## Zn3Cd2In2S8 (space group F222), -3.6% biaxial strain in the (001) plane
r²SCAN+SOC results
strain energy E_s: 14.08 meV per atom
mean in-plane stress σ_∥ (positive = tensile): -2.831 GPa

## MoWSe2Te2 (space group P3m1)
rVV10 results
remark: without LO-TO splitting
top zone-centre optical mode: 302 1/cm